With DFT (PBEsol), we obtain for SiGeO$_{4}$ (space group No. 82) a calculated minimum vertical band gap of 4.804 eV. Calculations on C$_{6}$H$_{6}$O$_{4}$ (space group No. 4) (external pressure of 1 GPa) with PBEsol+D3 yield a calculated minimum vertical band gap of 3.222 eV. With HSE06 hybrid DFT, we obtain for MgV2O6 (space group P-31m) a calculated minimum vertical band gap of 2.930 eV. With HSE06 hybrid DFT, we obtain for LuGaF6 (space group R-3) a calculated minimum vertical band gap of 8.776 eV.